Computed values

r²SCAN ΔSCF on r²SCAN+rVV10 geometries predicts that a Co atom (in C11H10Co2O5; bonded to 4 C, and to Pt of the surface) of the adsorbed product of the step CCTBA → CO* + C11H10Co2O5* (CCTBA dissociates at its Co-C bond) on adsorbate-free Pt (111) facet (θ = 0.94 nm⁻²) (remark: its lab check passed, but had no case like this; the program warned about the relaxation's electronic state; its calibration, in a metal, may not carry over; the product may have lower forms; less sure for a transition metal in a compound) has a core-level Co 2p3/2 binding energy (from the Fermi level, calibrated to one measured line) of 779.13 eV.
harmonic transition-state theory on rev-vdW-DF2 predicts that the reaction Ni(CH2CHCH2)(Cp)* → Ni(CH2CHCH)(Cp)* + H* on Ni-terminated δ-Ni2Si(100) (axes b < a < c) precovered with 2.9 N(CH3)2 per nm² (surface cell area 1.05 nm²) (remark: this method missed its lab check on clean surfaces' barriers; the layer rearranges into a higher form than its reference, and a lower one may exist; an adsorbate's ring lies on the surface, and has nearly left its metal; the surface itself rearranges; may be too fast, as any rise to the separated fragments isn't counted) has a log10 of the forward rate constant in s⁻¹ (200 °C) of 6.8, a log10 of the forward rate constant in s⁻¹ (300 °C) of 7.9 and a log10 of the forward rate constant in s⁻¹ (400 °C) of 8.7.
r²SCAN predicts that Cl on O's site next to Sr on Zr's site in monoclinic ZrO2 (space group P21/c) (charge +3, on the O site with 3 Zr at 2.05 to 2.16 Å) (remark: such values missed their lab check) has an initial-state O 1s binding-energy shift from the perfect crystal (one atom 1.6 Å from the defect's centre) of 2.75 eV, an initial-state O 1s binding-energy shift from the perfect crystal (one atom 1.7 Å from the defect's centre) of 2.71 eV, an initial-state O 1s binding-energy shift from the perfect crystal (mean over 2 atoms 3.1 Å from the defect's centre, the lower in value of 2 sorts there) of 0.10 eV, an initial-state O 1s binding-energy shift from the perfect crystal (one atom 3.1 Å from the defect's centre, the higher in value of 2 sorts there) of 0.83 eV, an initial-state O 1s binding-energy shift from the perfect crystal (one atom 3.2 Å from the defect's centre) of 0.76 eV and an initial-state O 1s binding-energy shift from the perfect crystal (one atom 3.4 Å from the defect's centre, the lower in value of 2 sorts there) of 0.02 eV.
rev-vdW-DF2//r²SCAN+rVV10 gives the etch step H2O2(g) → H2O (near the surface, with no covalent bond to it) + O (on a further C and a further H), with the surface's C-H parted (the first reaction of H2O2 near the C-C dimer bond of (*C)2(*CH)CH) on C(100)-(2×1):H diamond, singly H-terminated dimer atoms (1.01 nm² surface cell) (remark: not checked against measurements) an adsorption energy before reaction (negative if bound) of -0.15 eV and a reaction energy (from the separated reactants to the product) of -2.97 eV.
LC-ωPBE-D3(BJ)/SMD//B3LYP-D4 predicts that Si-N bond breaking by H2O (NH3-assisted, aqueous, Si3N4 cluster model Si(NH2)F2-N(SiH3)2) (extra explicit waters: 3, etchant: 1 M, mechanism: associative) (remark: this method missed its lab check; the change with temperature is unreliable; ωB97M-V's Si-N barriers are far below those from measured etch rates) has a log10 of the Eyring rate per bond in s⁻¹ (80 °C, 1 mol/L of etchant) of 6.1.
r²SCAN predicts that an O atom (bonded to 1 In and 2 Ga; 3.06 Å from the defect) at interstitial H (charge -1; as H on metal; nearest metals Ga at 1.8 Å, In at 2.1 Å, In at 2.4 Å, In at 3.3 Å and Ga at 3.5 Å) in amorphous indium gallium oxide with an atomic In:Ga ratio of 1:2 (remark: not checked against measurements; a learned potential made the glass; usually not the lowest form at this charge; includes a lasting rearrangement of the glass; without the cell's charged background, about 0.2 eV higher per unit of positive charge; with the core hole its sign may differ) has an initial-state O 1s binding-energy shift (relative to its element's mean in the defect-free film) of -0.17 eV and an initial-state O 1s binding-energy shift (relative to the same atom without the defect) of -0.11 eV.
LDA gives Sn-substituted Ruddlesden-Popper Sr5Ti4O13 (2 Sn on Ti sites per 2 f.u.) (lowest arrangement found, stress-free, space group Cc, the ideal Ruddlesden-Popper cell's axes a ≤ b) (remark: the same calculation in r2SCAN+rVV10 missed its lab check; functionals disagree on whether it's polar; the cell is polar, so this may be a frozen ferroelectric's response) a soft-mode frequency along a of 85 cm-1, a soft-mode frequency along b of 85 cm-1, a soft-mode frequency along c of 239 cm-1, a soft-mode share of the ionic permittivity along a of 0.11, a soft-mode share of the ionic permittivity along b of 0.11 and a soft-mode share of the ionic permittivity along c of 0.19.
r²SCAN predicts that near-interface N_O in an a-HfO2/a-In3GaZn2O8 stack (0.5 Å into the amorphous HfO2 from interface 1, at a site bonded to 2 Hf + 1 In + 1 Zn, Fermi level at the VBM of amorphous In3GaZn2O8, against N2 molecules and O2 molecules) (remark: one site in one model; not checked against measurements) has a formation energy (charge 0) of 5.06 eV and a formation energy (charge -1) of 5.20 eV.
r²SCAN predicts that a Zn atom (bonded to 5 O; 2.41 Å from the defect) at interstitial H (charge -1; as a hydroxyl; nearest metals Zn at 2.4 Å, Ga at 2.4 Å, In at 2.6 Å, In at 2.8 Å and Zn at 3.0 Å) in amorphous In-Ga-Zn oxide (In:Ga:Zn = 2:1:3) (remark: such values missed their lab check; a learned potential made the glass; metals trap two of the electrons, and in HSE06 such forms are almost never as stable as charge +1; the sign means little, as η is near 1) has a quadrupole coupling C_Q of ⁶⁷Zn of -24.9 MHz and a field-gradient asymmetry η of 1.
r²SCAN+rVV10 predicts that ferroelectric orthorhombic (Pca2_1) Hf0.5Zr0.5O2(001) sandwiched between short-circuited Si-terminated CoSi2(001) electrodes (8 cation planes thick, ordered alloy, fluorite-type CoSi2 strained to fit the film, abrupt single-domain model, polarization counted from cubic fluorite, with 1/2 O added for each outermost cation at its top interface, polarized toward the top interface, planes counted from the interface that the polarization points away from) (remark: not checked against measurements; the electrode is strained by up to 5.1%) has a mean cation Bader charge in cation plane 1 of 2.58 e, a mean cation Bader charge in cation plane 2 of 2.67 e, a mean cation Bader charge in cation plane 3 of 2.67 e, a mean cation Bader charge in cation plane 4 of 2.67 e, a mean cation Bader charge in cation plane 5 of 2.67 e and a mean cation Bader charge in cation plane 6 of 2.67 e.
one-shot HSE06 on r²SCAN+rVV10 orbitals and geometries gives an unsupported 6-cation-layer (100) slab cleaved from ferroelectric o-HfO2 (Pca21) (Ca-doped in the second cation plane, 1 Hf replaced and 1 O removed per 1×2 cell of 51 Å², no adsorbates, polar axis c) (remark: not checked against measurements; includes a move of the O vacancy to the surface) a solution energy (taking up rock-salt CaO and giving off monoclinic HfO2) of 0.514 eV per Ca.
r²SCAN+rVV10 predicts that the reaction Co* + 2 F* + 2 HCl(g) → Co vacancy + CoCl2(g) + 2 HF(g) at a top Co atom (originally bonded to 5 F) on CoF2 (110) (1.25 nm² surface cell) (remark: this method missed its lab check on which materials etch) has an overall reaction energy per atom removed of 3.44 eV.
HSE06 gives the Be–Li complex (Be_Ga–Li_Ga) in monoclinic Ga2O3 (charge -2, spin 1/2, on the Ga site with 4 O at a mean 1.84 Å and the Ga site with 6 O at a mean 2.00 Å, about C1 symmetry, nucleus: Ga with 4 O at 1.82 to 1.86 Å, 3.57 Å from the atom with the most spin) (remark: the isotropic part lacks core polarization) an isotropic ⁶⁹Ga hyperfine coupling a of -7.71 MHz and an axial ⁶⁹Ga hyperfine coupling b (A∥ = a + 2b) of 0.38 MHz.
harmonic transition-state theory on rev-vdW-DF2 gives the elementary step Ta(CH3O)5(NH3)* → Ta(CH3O)5(NH2)* + H* on the N-terminated (10-11) surface of ε-phase TaN (remark: this method missed its lab check on barriers; the barrier may be too low, as DFT didn't follow the whole path) a log10 of the forward rate constant in s⁻¹ (200 °C) of 1.8, a log10 of the forward rate constant in s⁻¹ (300 °C) of 3.7, a log10 of the forward rate constant in s⁻¹ (400 °C) of 5.0 and a log10 of the backward rate constant in s⁻¹ (300 °C, per site at unit coverages) of 0.2.
r²SCAN predicts that interstitial hydrogen near the interfaces of SiO2 with the two polar faces of 4H-SiC (model 3) (2.4 Å into a-SiO2 from interface 2 (C-face 4H-SiC(000-1)/SiO2), coordinated by 1 O in charge state +1, by 1 O in charge state -1) (remark: one site in one model; shallow levels aren't counted; includes a wider rearrangement of the stack; its rebonding leaves an atom further out short of a bond; involves a charge that breaks a bond of the interface's own; the H stays a proton, with its electrons on the stack's own atoms; its depth differs with its charge) has a stable charge with the Fermi level at the VBM of 4H-SiC of 1 e and a stable charge with the Fermi level at the CBM of 4H-SiC of -1 e.
HSE06 on r²SCAN geometries gives a Ga atom (bonded to 4 O; 3.29 Å from the defect) at an O vacancy (charge +2; the missing O was bonded to 2 Ga and 1 Zn; nearest metals Zn at 2.3 Å, Ga at 2.9 Å, Ga at 2.9 Å, Zn at 3.0 Å and Zn at 3.2 Å) in amorphous gallium zinc oxide with an atomic Ga:Zn ratio of 1:5 (remark: such values missed their lab check; a learned potential made the glass; includes a lasting rearrangement of the glass) a quadrupole coupling C_Q of ⁷¹Ga of -22.1 MHz.
ωB97M-V/SMD//B3LYP-D4 predicts that cleavage of the Si-O bond in Si(CH2OH)(OH)2-OSiH3 by aqueous HF2⁻, a cluster model for low-k dielectrics and silane monolayers (extra explicit waters: 3, etchant: 1 M, mechanism: associative) (remark: this method missed its lab check; the change with temperature is unreliable) has a Gibbs energy barrier at 80 °C (largest rise from the reactants or any minimum reached first) of 52.0 kJ/mol and a log10 of the Eyring rate per bond in s⁻¹ (80 °C, 1 mol/L of etchant) of 5.2.
r²SCAN gives diffusion of the pair of substitutional Si and a vacancy on Al sites along the Σ3 (111)[1-10] symmetric tilt grain boundary in CsCl-type IrAl (remark: not checked against measurements) a migration barrier (along [1-10]) of 1.88 eV, a migration barrier (along [11-2]) of 1.88 eV, a migration barrier in the easiest direction minus the bulk's of -0.75 eV and a migration barrier in the easiest direction minus the bulk's, plus the segregation energy of 0.02 eV.
ωB97X-D3(BJ) gives the product complex of the gas-phase ligand exchange SiH2(CH2CH3)(N(CH3)2) + Zn(C2H5)2 → SiH(CH2CH3)2(N(CH3)2) + ZnH(C2H5) (spin singlet) a Zn-H distance (bond that the reaction forms) of 1.57 Å and a Zn-H Mayer bond order (bond that the reaction forms) of 0.97.
HSE06 predicts that Ti_i (within the layer) in free-standing single-layer TiS3 (remark: depends on the cell's size; the same atoms are lower as another defect; a charge is only barely stable; such values missed their lab check) has a transition level above valence band (+2/+1) of 0.14 eV, a transition level below conduction band (+2/+1) of 0.96 eV and a transition level relative to the vacuum level (+2/+1) of -5.63 eV.
r²SCAN predicts that Al substituting for Cu at the coincidence interface of Al-terminated θ-CuAl2(001) with Ta-terminated WC-type TaN(0001) (one antisite in an interface area of 1.08 nm², surface-cell ratio 3:15, relative rotation 15°, mismatch accommodated in TaN (0.1%, -3.7%)) (remark: not checked against measurements; an idealized interface, with no sites tried inside the TaN; the fracture surfaces are metastable; may depend strongly on the coverage; the host has moments that may be an artifact; the conductor would break within itself first) has a free-surface segregation energy from a substitutional site in bulk CuAl2 (negative if bound) (antisite atom on the CuAl2 fracture surface) of -1.04 eV.
ωB97M-V//r²SCAN+rVV10 predicts that the ligand transfer F* + GeCl4 → Cl* + GeFCl3, which hands Cl to a top Si atom (originally bonded to 3 O and 1 F) on amorphous SiO2 film surface carrying 4.1 fluorine atoms per nm² (1.45 nm² surface cell) (remark: not checked against measurements; one patch of a glass that a learned potential made; the surface is metastable, as it has a lower form) has an adsorption energy before reaction (negative if bound) of -0.59 eV, a reaction energy (from the separated reactants to the separated products) of 0.64 eV, a reaction energy (from the separated reactants to the adsorbed products, before desorption) of 0.44 eV and a desorption energy of the gaseous product of 0.20 eV.
r²SCAN predicts that an O atom (bonded to 4 In; 3.71 Å from the defect) at an O vacancy (charge +2; the missing O was bonded to 2 In and 1 Ga; nearest metals Ga at 1.9 Å, In at 2.5 Å, In at 2.8 Å, In at 3.2 Å and In at 3.6 Å) in amorphous In-Ga oxide (In:Ga = 2:1) (remark: such values missed their lab check; a learned potential made the glass; includes a lasting rearrangement of the glass) has a quadrupole coupling C_Q of ¹⁷O of 2.32 MHz and a field-gradient asymmetry η of 0.50.
r²SCAN with semicore states gives an O atom (bonded to 3 In and 1 Ga at 1.93 to 2.32 Å) in amorphous In-Ga oxide (In:Ga = 3:1) (defect-free, quenched sample 5) (remark: such values missed their lab check; a learned potential made the glass) a quadrupole coupling C_Q of ¹⁷O of 2.71 MHz.
HSE06 predicts that a V_N–2H complex near the Al2O3/GaN(0001) interface (Ga-face GaN(0001)/Al2O3, interface no. 1, 1.5 Å on the GaN side) (remark: one site in one model; one charge is only metastable; an unsure charge correction; this method missed its lab check) has a transition level above valence band of GaN (-1/-3) of 3.81 eV and a transition level above valence band of GaN (-2/-3) of 3.78 eV.
RPBE predicts that a Hf adatom on Re(0001) (remark: the same calculation in r2SCAN+rVV10 missed its lab check on barriers) has a hopping diffusion barrier in the easiest direction of 0.254 eV.
rev-vdW-DF2 gives the band of the bend of CH bonded to two C and Ru (mixed with the C-C stretch of CH bonded to two C and Ru; the 2nd highest in wavenumber of 7 such; 2 modes per cell) at the reacting site after the step C5H5* → C5H4* + H* (earlier: Cp is adsorbed alone) on bare Ru(0001) (1.0 nm² cell) (remark: not checked against measurements; the product may have lower forms) an infrared intensity (per cell, field normal to the surface) of 0.2 km/mol.
HSE06 on r²SCAN geometries predicts that a Ga atom (bonded to 5 O; 3.48 Å from the defect) at interstitial H (charge -1; as H on metal; nearest metals Zn at 1.6 Å, Zn at 1.7 Å, Zn at 2.8 Å, Ga at 3.0 Å and Zn at 3.1 Å) in amorphous gallium zinc oxide with an atomic Ga:Zn ratio of 2:1 (remark: such values missed their lab check; a learned potential made the glass; usually not the lowest form at this charge) has a quadrupole coupling C_Q of ⁷¹Ga of -27.1 MHz.
r²SCAN+rVV10 predicts that the reaction Si-CH3 + H2S → Si-SH + CH4 of one molecule with one Si-CH3 bond in non-crystalline SiC hydrogenated to 42 at.% H (cell formula Si40C44H60) (at one 1.87 Å bond picked for a low transition state, with the attacked Si bonded to 1 H and 3 C, and the leaving C to 3 H and 1 Si at angles of 107°, 112° and 114° to the bond, with the molecule beside it, before it reacts) (remark: the glass is a bond-switching model) has a distance from the attacked Si to the leaving C of 1.88 Å, a distance from the attacked Si to the molecule's S of 3.26 Å, a distance from the molecule's S to the transferred H of 1.34 Å and a distance from the leaving C to the transferred H of 2.87 Å.
PBEsol gives the polar Pca2₁ phase of HfO2 with 6.25 cat.% Y and 6.25 cat.% Ta (ε = +2% (biaxial), (001) film, Hf28Y2Ta2O64 SQS supercell, uniform P reversal, spacer and polar layers trading places) (remark: the same calculation in r2SCAN+rVV10 missed its lab check; real films switch at far lower fields) an intrinsic coercive field from the path's steepest slope (forward) of 23.2 MV/cm and an intrinsic coercive field from the path's steepest slope (backward) of 26.7 MV/cm.
r²SCAN-D4//ωB97X-D3(BJ) gives the gas-phase ligand exchange MoBr4 + SiH(CH3)3 → MoHBr3 + SiBr(CH3)3 (remark: not checked against measurements) a reaction enthalpy at 298 K of 13.9 kJ/mol.
HSE06-D3(BJ)//r²SCAN+rVV10 gives the reaction PH3(g) + CH3* → PH2* + CH4(g) (exchange with a surface group; the molecule's H atom bonds to the surface group's C atom, and the rest of the molecule stays on the surface) at a surface Ga atom on otherwise clean GaP(110) surface (with H bound to one P next to the site, in a cell of 1.25 nm²) (remark: its k-points omit Γ, so the gap may be too wide) a lowest unoccupied level of the slab (after the step, with any gaseous product gone, relative to vacuum) of -3.63 eV.